At the PBEsol on r²SCAN+rVV10 geometries level, a vacuum-separated Hf0.5Zr0.5O2 (001) slab containing 6 cation planes and constructed from the non-centrosymmetric orthorhombic structure (space group Pca2_1) (polar axis c, Hf and Zr in alternate planes, with 1 × (O added as a peroxide) on each face per 26 Å² cell, faces named by its polarization as cut) (remark: not checked against measurements; the film left that phase as it relaxed, and what it became depends on the search; rough, as the bare film leaves this phase) shows an energy change from the bare film (per O added as a peroxide, taking up O2, negative if favorable) of -0.006 eV.